DFT results

When Ca3Ti3Ni4Si4 (P-3m1) is calculated with DFT (PBE), the ΔHf is -0.55 eV atom⁻¹.
When ferric molybdate (Fe2Mo3O12) (Imm2, orthorhombic) is calculated with r2SCAN+U, the ΔHf is -1.76 eV atom⁻¹. In the lab, Fe2Mo3O12 (P21/c) shows a formation enthalpy of -702 kcal/mol (298 K).
We ran r2SCAN meta-GGA on Fe3Rh5 (P4/mmm, tetragonal) and found that its ΔHf is -0.10 eV atom⁻¹.
When CaMn4O8 (P-1) is calculated with r2SCAN+U+rVV10, the ΔHf is -2.15 eV atom⁻¹.
When LaTh2PS4 (Pna21) is calculated with r2SCAN+rVV10, the ΔHf is -2.21 eV atom⁻¹.
When SrBe2Si2 (I4/mmm, tetragonal) is calculated with DFT (PBE), the ΔHf is -0.19 eV atom⁻¹.
When UVN2 (Pnma) is calculated with DFT (PBE), the ΔHf is -1.29 eV atom⁻¹.
We ran r2SCAN meta-GGA on heptascandium decachloride (Sc7Cl10) (Cm, monoclinic) and found that its ΔHf is -1.97 eV atom⁻¹.
When manganese(II) metaphosphate (MnP2O6) (C2, monoclinic) is calculated with r2SCAN+rVV10, the ΔHf is -2.30 eV atom⁻¹.
When CsLaCuTe3 (Cmcm, orthorhombic) is calculated with r2SCAN+rVV10, the ΔHf is -1.12 eV atom⁻¹.
We ran DFT (PBE) on defect chalcopyrite mercury thiogallate and found that its ΔHf is -0.55 eV atom⁻¹.
When Cu4B12S7 (I212121, orthorhombic) is calculated with r2SCANh, the ΔHf is -0.38 eV atom⁻¹.